First-principles data

the aqueous [MoO₃(C₂H₂O₃)]²⁻ ion (distorted trigonal bipyramidal, singlet, ligand bound by 1 alcohol O and 1 carboxyl O; ligand, in any protonation state: glycolate) was studied in ωB97M-V/SMD//B3LYP-D4 with no outer waters, where its Wiberg bond order from Mo to the ligand's alcohol O equals 0.62, its Wiberg bond order between molybdenum and the coordinated carboxyl oxygen equals 0.22, its Wiberg bond order, Mo–oxo (minimum) equals 1.45 and its largest Wiberg index of the Mo–oxido bonds equals 1.48.
the aqueous [MoO₂(C₆H₆O₇)(OH)]⁻ ion (distorted octahedral, singlet, ligand bound by 1 alcohol O and 2 carboxyl O, protonated at carboxyl O ×2; ligand, in any protonation state: citrate) was studied in ωB97M-V/SMD//B3LYP-D4 with no outer waters, where its Wiberg bond order from Mo to the ligand's alcohol O equals 0.69, its smallest Mo–O_carboxyl WBI equals 0.12, its largest molybdenum–carboxyl oxygen Wiberg bond order equals 0.28, its Wiberg bond order, Mo–oxo (minimum) equals 1.67, its largest Wiberg index of the Mo–oxido bonds equals 1.68 and its WBI of the Mo–O(hydroxide) bond equals 0.76.